Simulation summary

* Ba3Sb4O (space group P21/c): r²SCAN+rVV10 energy spacing of the two uppermost valence bands 0.00 eV
* TlTa2S4 (space group Imm2): DFT-r2SCAN enthalpy of formation -1.15 eV/atom
* monoclinic SrMn4O8 (space group C2/m): GW (G0W0 from r²SCAN) calculated band gap 2.47 eV
* monoclinic Sr3P2F (space group C2/c): r²SCAN+rVV10 shifted to the HSE06 gap calculated absorption onset energy minus bandgap 0.15 eV, direct optical absorption onset E_onset at 10 μm⁻¹ 2.87 eV, direct absorption coefficient at 589 nm 0.00 per μm, theoretical maximum power conversion efficiency of a 0.5 μm thick solar cell from direct absorption 16.1 %
* trigonal RbAsSeO6 (space group P312): r²SCAN shifted to the HSE06 gap direct optical absorption onset E_onset at 1 μm⁻¹ 5.19 eV, calculated absorption onset energy minus bandgap 0.39 eV, direct optical absorption onset E_onset at 10 μm⁻¹ 5.58 eV, direct absorption coefficient at 589 nm 0.00 per μm, theoretical maximum power conversion efficiency of a 0.5 μm thick solar cell from direct absorption 0.0 %
* triclinic Ba4Y3F17 (space group P1): DFT-HSE06 calculated band gap 8.97 eV
* Mg3Fe2Si3O12 (space group Ia-3d): r²SCAN+U electric field gradient (EFG) V_zz at silicon nuclei -2.08 ×10²¹ V/m², EFG asymmetry parameter η at the Si site 0.00, electric field gradient (EFG) V_zz at oxygen nuclei 5.36 ×10²¹ V/m², EFG asymmetry parameter η at the O site 0.44, modulus of the oxygen nuclear quadrupole coupling e²Qq/h 3.32 MHz, highest nuclear quadrupole resonance frequency of oxygen 0.961 MHz
* SrNi2F8 (space group C2): r²SCAN+U magnetic moment at the Ni site 0.97 μ_B